crystal & system & functional & remark & desorption energy of the gas-phase product [eV] \\
\hline
hydroxylated α-quartz SiO2(0001) (9.7 geminal silanols/nm²) & etch step (*O)2SiF2 + HF(g) + MeOH(g) → (*O)SiF3 + *OH + CH3OH(g) (HF breaking the Si-O back bond, with MeOH as the proton's relay), in-plane cell area of 1.44 nm² & HSE06-D3(BJ)//r²SCAN+rVV10 & not checked against measurements; a better way to the gas may need less & 0.45 \\